We ran Stillinger-Weber (force field) on Hg2SSe (#160) (ordering with R3m symmetry, 12% of pairs unlike) and found that its relative energy vs. the R3m ordering with 25% heteroatomic pairs is 0.000 meV atom⁻¹.

When ZnHg2Mg2Te5 (#160) (ordering with R3m symmetry, 12% of pairs unlike) is calculated with DFT-PBEsol, the relative energy vs. the R3m ordering with 25% heteroatomic pairs is 0.890 meV atom⁻¹ and the hole effective mass mh* harmonically averaged over directions is 0.207 m_0.

When TiSiC2 (#160) (ordering with R3m symmetry, 50% of pairs unlike) is calculated with PET-OMAD-S (machine-learned potential), the relative energy vs. the R3m ordering with 25% heteroatomic pairs is 44.98 meV atom⁻¹.

We ran GFN1-xTB (tight binding) on GaInP2 (#160) (ordering with R3m symmetry, 38% of pairs unlike) (remark: doubtful: it includes the strain energy of another functional's geometry) and found that its relative energy vs. the R3m ordering with 25% heteroatomic pairs is -16.49 meV atom⁻¹.